## a free-standing (001) film of 6 cation layers cut from tetragonal (P42/nmc) Hf0.5Zr0.5O2, indexed on a 3.6 × 3.6 × 5.2 Å cell, Hf and Zr in alternate planes, with 2 H2O taken up on each face per 26 Å² cell
one-shot HSE06 on r2SCAN+rVV10 orbitals and geometries results
remark: not checked against measurements; it may have no barrier to the lower form; sensitive to the arrangement of H; only metastable; the k-mesh can miss a band edge
electron affinity from the bulk CBM, averaged over both surfaces: 1.28 eV